Calculated properties

Within RPBE, the (11-20) surface of wurtzite aluminum arsenide (film 10.0 angstroms in thickness) (remark: doubtful: it includes the strain energy of another functional's geometry) is found to have a surface energy of 0.6 J/m2.
Within SevenNet-0 (machine-learned potential), Ti2PtNiSi4 in Pm is found to have a formation energy of -0.6 eV/atom.
A substitutional Bi impurity at the Ge site in GeSi2O6 in C2 (site fraction 1/4) was studied in HSE06, where its calculated widest gap near the Fermi level equals 3.481 eV, its calculated gap between filled and empty levels equals 1.681 eV, its net spin moment of the cell equals 1 μB and its largest spin moment on one atom equals 0.173 μB.
A substitutional C impurity at the N site (site 1 of 3) in HfZrNbN3 in C2 (site fraction 1/15) was studied in PBE, where its lattice constant a equals 5.532 Å, its lattice constant b equals 9.623 Å, its lattice constant c equals 3.201 Å, its mean distance from the doped site to its 6 nearest neighbours equals 2.249 Å and its change in volume per atom equals 0.426 %.
Within PBEsol, the (11-20) surface of Al2PAs in R3m (film 13.8 angstroms in thickness) is found to have a mean distance to the nearest neighbour of 2.377 Å, a distance between the film's outermost nuclei of 12.48 Å and a shortest distance between two atoms of 2.323 Å.
Within PBE, Hf5CPN3 in Cm is found to have a volume of 13 Å³/atom.
LiNiP2O7 in C2 was studied in HSE06, where its largest spin moment on one atom equals 0.949 μB.
The (100) surface of HfNi2Si2 in I4/mmm (7.4 Å film) was studied in PBE (remark: doubtful: it includes the strain energy of another functional's geometry), where its surface energy equals 2.2 J/m2.
Within PET-OMat-S (machine-learned potential), AlGa3P4 in P-43m is found to have a highest zone-centre vibration of the computed cell of 417.9 cm⁻¹ and an energy of mixing from AlP and GaP in the F-43m structure of 0.785 meV/atom.
Ca2Cd2SbAsI2 in Fmm2 was studied in PBE0@PBE, where its calculated band gap equals 2.4 eV.
Within r2SCAN, a substitutional O impurity at the N site (site 6 of 8) in SnSi5N8 in Pm (site fraction 1/16) is found to have a lattice constant a of 7.725 Å, a lattice constant b of 2.954 Å, a lattice constant c of 7.772 Å, a mean distance from the doped site to its nearest neighbour of 1.651 Å and a change in volume per atom of -0.841 %.
The (010) surface of PdPt5Ge3 in Amm2 (film 11.8 angstroms in thickness) was studied in PBEsol, where its work function equals 5.2 eV.
Within r2SCAN, the (110) surface of chalcopyrite copper aluminum sulfide (film 3.7 angstroms in thickness) is found to have an electron affinity of 3.0 eV.
Within LDA, the (110) surface of Pb5S2Se3 in C2/m (12.3 Å film) is found to have an electron affinity of 4.0 eV.
Within PBEsol, an atomically thin sheet of Al2PBr is found to have an ionization energy of 4.8 eV.
The (010) surface of HfWO4 in Cmmm (film 10.4 angstroms in thickness) was studied in r2SCAN, where its work function equals 3.0 eV.